DFT results

an interstitial O2 molecule in amorphous Ga2O3, at a site beside a void where it rests at charge 0 as a triplet O2 molecule, with O bonded to no metal, and O bonded to no metal | HSE06 (relaxed in HSE06) (remark: a learned potential made the glass; not checked against measurements, and a related check on crystals missed; one site in one model) | (0/2−) level's depth below the conduction band minimum: 0.50 eV | (0/−) level's depth below the conduction band minimum: 0.18 eV | (−/2−) level's depth below the conduction band minimum: 0.83 eV
amorphous InGaZnO<sub>4</sub> with a low mass density of 5.53 g cm⁻³, Ga atom (bonded to 4 O; 3.95 Å from the defect) at an O vacancy (charge +2; the missing O was bonded to 1 Ga and 3 Zn; nearest metals Ga at 2.3 Å, Zn at 2.6 Å, Zn at 3.1 Å, Zn at 3.5 Å and Ga at 3.6 Å) | LAK on r2SCAN geometries (remark: such values missed their lab check; a learned potential made the glass) | ⁷¹Ga QCC (C_Q): 26.5 MHz
β-Si<sub>3</sub>N<sub>4</sub> (space group P6<sub>3</sub>/m, no. 176), complex formed by a missing N atom and Si on the N site (VN–SiN), N sites: CN = 3 to Si, d<sub>avg</sub> = 1.73 Å, and CN = 3 to Si, d<sub>avg</sub> = 1.74 Å, M = 0 μB (q = 0), 1 μB (q = -1), metastable at q = -1 | HSE06 (remark: one charge is never the lowest (negative U); such energies were too low in their lab check) | vertical emission energy for radiative electron capture at charge state 0: 1.28 eV | vertical excitation energy from the defect level to the CBM, initial charge state -1: 2.77 eV | vertical emission energy for radiative hole capture at charge state -1: 3.00 eV | Franck-Condon photoionization energy for hole release from charge 0: 4.49 eV
Ru(0001)-(2×2) with 0.25 ML of O in hcp sites, surface Ru atom (bonded to 9 Ru, and to O and C of the adsorbate; 1.2 Å below the adsorbate-free surface's top heavy atom; one of 2 alike) beside intact adsorbed CoCp(CO)2, at a coverage of 0.99/nm² | RPBE ΔSCF on r2SCAN+rVV10 geometries (remark: its lab check passed, but had no case like this) | E<sub>B</sub>(Ru 3d5/2) (E<sub>F</sub> = 0, calibrated to one experimental line): 279.81 eV | ΔE<sub>B</sub>(Ru 3d5/2) relative to the substrate line: -0.19 eV
hydroxylated wurtzite ZnO(0001), with 5.6 bridging OH per nm², reaction O-H* + Ga(NMe2)3 → O-Ga(NMe2)2* + HNMe2 (first ligand exchange), 1.08 nm² cell | HSE06-D3(BJ)//r2SCAN+rVV10 (remark: r2SCAN+rVV10 missed its lab check on barriers; a higher saddle may lie on the way; the polar slab has an unscreened field) | activation barrier relative to the adsorbed state: 0.71 eV | transition-state energy relative to the separated reactants: -1.99 eV | ΔE‡_rev (adsorbed products): 1.22 eV | max(E<sub>j</sub> − E<sub>i</sub>) over all states i and later states j of the reaction path, including the desorbed state: 0.88 eV
amorphous mixed oxide of indium, gallium and zinc in the atomic proportions 5:1:3, O atom (bonded to 1 Ga and 3 Zn; to 1 Ga and 2 Zn without the defect; 3.25 Å from the defect) at interstitial H (charge -1; as a hydroxyl; nearest metals Zn at 2.5 Å, Zn at 2.6 Å, Zn at 2.6 Å, In at 2.9 Å and In at 2.9 Å) | r2SCAN (remark: such values missed their lab check; a learned potential made the glass; metals trap two of the electrons, and in HSE06 such forms are almost never as stable as charge +1; includes a lasting rearrangement of the glass) | oxygen-17 quadrupolar coupling C_Q: 3.26 MHz | EFG tensor asymmetry: 0.47
the reactant complex of the gas-phase silylation RhCl(PF3)2 + SiH2Cl2 → Rh(SiHCl2)(PF3)2 + HCl, singlet | ωB97X-D3(BJ) | Rh–Cl separation for the bond that undergoes scission in the reaction: 2.31 Å | Mayer bond order of the Rh–Cl bond broken in the reaction: 0.81 | H–Si separation for the bond that undergoes scission in the reaction: 1.82 Å | Mayer bond order of the H–Si bond broken in the reaction: 0.35 | d(Rh–Si) for the bond formed by the reaction: 2.31 Å | bond order (Mayer) of the Rh–Si bond formed on going from reactants to products: 0.83
Si (space group Fd-3m, no. 227), As on Si's site at the extrinsic stacking fault on (111), +1 charge state, referenced to the corresponding site in the bulk | PBEsol on rescaled r2SCAN geometries (VASP) (remark: not checked against measurements) | site energy at 1.2 Å from the fault center (cubic stacking): 0.020 eV | site energy at 2.0 Å from the fault center (hexagonal stacking): -0.020 eV
Ga-doped stepped Ir(211) (one dopant atom on the Ir site 0.7 Å below the surface) | rev-vdW-DF2 | vertical position of Ga above the clean surface's outermost atoms: -0.43 Å | Δr(Ga) relative to the lattice site: 0.34 Å | nearest Ga–Ir separation: 2.65 Å | q<sub>Bader</sub>(Ga): 0.68 e | largest atomic displacement in the host lattice: 0.10 Å
Mo (space group Im-3m, no. 229), randomly placed interstitial C atoms, defect-to-lattice-site ratio 3.0:100, frozen ions, orientationally averaged | r2SCAN + Kubo-Greenwood on PBEsol geometries (remark: not checked against measurements) | residual electrical resistivity: 18.6 uOhm cm | residual electrical resistivity normalized by defect concentration: 6.2 μΩ cm per % of sites
amorphous SiO2 with 4.1 OH per nm², band of the Si-O stretch of OH bonded to Si (mixed with the motion of the slab's own bonds; 2 modes per cell) at the reacting site after the step O-H* + O-SiMe2(NMe2)* → (O)2SiMe2* + HNMe2 (earlier: SiMe2(NMe2)2 binds at O-H and loses NMe2 as HNMe2), 1.5 nm² cell | rev-vdW-DF2 (remark: such values missed their lab check in r2SCAN+rVV10; one small patch, and a learned potential made the glass; the product may have lower forms) | ω<sub>harm</sub> (intensity-weighted mean): 954 cm^-1
hydroxylated m-HfO<sub>2</sub>(-111) with 2.3 terminal and 2.3 bridging OH groups per nm², reaction O-H* + Sn(NMe2)4 → O-Sn(NMe2)3* + HNMe2 (first ligand exchange), surface cell area 1.31 nm² | HSE06-D3(BJ)//r2SCAN+rVV10 (remark: not checked against measurements) | adsorption energy before reaction, E(adsorbed) − E(separated): -2.35 eV | energy of reaction between isolated reactants and isolated products: -2.53 eV | reaction energy ΔE, separated reactants → separated products, at the most favorable site found: -3.13 eV | E(adsorbed products) − E(separated reactants), before desorption: -3.18 eV | energy of desorption of the gaseous product: 0.65 eV
BCl<sub>3</sub>···H<sub>2</sub>O<sub>2</sub> precursor complex on the gas-phase protolysis pathway to BCl<sub>2</sub>OOH + HCl, multiplicity: singlet | ωB97X-D3(BJ) | d(H–Cl) for the bond formed by the reaction: 2.22 Å | bond order (Mayer) of the H–Cl bond formed on going from reactants to products: 0.10
fragmentation of a free Li(OH) molecule into Li⁺ + OH⁻ by inelastic electron scattering | r2SCAN-D4//ωB97X-D3(BJ) (remark: not checked against measurements) | E<sub>th</sub> (thermochemical, 0 K): 7.94 eV
the aqueous equilibrium [NbO(OH)4(H2O)]⁻ + H2O2 ⇌ [NbO(O2)(OH)2(H2O)2]⁻ + H2O, ligand, in any protonation state: peroxide | r2SCAN-D4/SMD//B3LYP-D4 with no outer waters (remark: not checked against measurements, and ωB97M-V/SMD's mean absolute error on binding constants is 8.1 log units) | decimal logarithm of the equilibrium constant K at 25 °C: 7.3
gaseous Fe(C2Me2)(CO)3, name: (2-butyne)tricarbonyliron | ωB97X-D3(BJ) | Hirshfeld partial charge on iron: 0.02 e | Hirshfeld charge on the 2-butyne ligand: -0.01 e | lowest carbonyl ligand Hirshfeld charge q(CO): -0.01 e | most positive Hirshfeld charge on a single CO ligand: 0.00 e